Computed values

Rb<sub>2</sub>TiSi<sub>3</sub>O<sub>9</sub> (P6<sub>3</sub>/m) by r2SCAN => mean net atomic charge of Rb from Bader analysis 0.88 e, mean net atomic charge of Ti from Bader analysis 2.47 e, mean net atomic charge of Si from Bader analysis 3.32 e, mean net atomic charge of O from Bader analysis -1.58 e